Simulation summary

With WC, we obtain for SrPbHf$_{2}$O$_{6}$ in I-42m (remark: doubtful) a CBM effective mass of 0.44 m0.
With PBEsol, we obtain for Al$_{4}$GaN$_{5}$ in R-3m a CBM effective mass of 0.42 m0.
When unstrained SiC (α, P63mc) is measured, the electron mass is 0.62 m_e (weighted average over directions). Calculations on 21R-SiC in R3m (+2.25% shear strain between [0001] and [1-100]) with GFN1-xTB (tight binding) (remark: doubtful) yield a CBM effective mass of 0.59 m0.
Calculations on HgAl2Te4 in I-4 with PBEsol (remark: doubtful) yield a CBM effective mass of 0.28 m0.